DFT results

## cubic PtAu₃ [Pm3̄m], at the lattice parameters of PtPd₃
DFT (PBEsol) results
phonon-limited resistivity at 300 K: 2.4 μΩ cm

## tetragonal AgIrCu [P4/nmm]
DFT (r2SCAN) results
phonon-limited resistivity at 300 K: 20.4 μΩ cm

## AgCu2Sn [Ama2]
DFT (PBEsol) results
phonon-limited resistivity at 300 K: 9.4 μΩ cm

## tetragonal ZrAgCd₂ [P4/mmm]
DFT (PBEsol) results
phonon-limited resistivity at 300 K: 32.2 μΩ cm

## orthorhombic HfTiC₂ [Pmmn]
DFT (PBEsol) results
phonon-limited resistivity at 300 K: 15.9 μΩ cm

## tetragonal Mo₂NbSb [P4₂/mmc]
DFT (r2SCAN) results
phonon-limited resistivity at 300 K: 18.9 μΩ cm

## tetragonal ZrHf₂Ru [P4mm], at the lattice parameters of ZrTa₂Ru
DFT (PBEsol) results
phonon-limited resistivity at 300 K: 27.1 μΩ cm

## Sr2NiP [Amm2], on the lattice of Ca2NiP
DFT (r2SCAN) results
phonon-limited resistivity at 300 K: 64.6 μΩ cm

## monoclinic CoCuAl₅ [Cm]
DFT (r2SCAN) results
phonon-limited resistivity at 300 K: 18.6 μΩ cm

## hexagonal YNi₂Al [P6₃/mmc]
DFT (PBEsol) results
phonon-limited resistivity at 300 K: 13.7 μΩ cm

## ScHfZnGa [P4mm]
DFT (r2SCAN) results
phonon-limited resistivity at 300 K: 35.1 μΩ cm

## tetragonal Nb₄CN [I4̄m2]
DFT (PBEsol) results
remark: doubtful
phonon-limited resistivity at 300 K: 97.3 μΩ cm

## tetragonal Zr₂Ir [I4/mmm]
DFT (PBEsol) results
phonon-limited resistivity at 300 K: 32.7 μΩ cm

## trigonal Mg₂Pd₃Sb [P3̄m1]
DFT (r2SCAN) results
phonon-limited resistivity at 300 K: 17.4 μΩ cm

## tetragonal W₂TaAl [P4₂/mmc]
DFT (r2SCAN) results
phonon-limited resistivity at 300 K: 55.3 μΩ cm

## hexagonal Zr₄SnPN₂ [P6̄m2]
DFT (PBEsol) results
phonon-limited resistivity at 300 K: 19.7 μΩ cm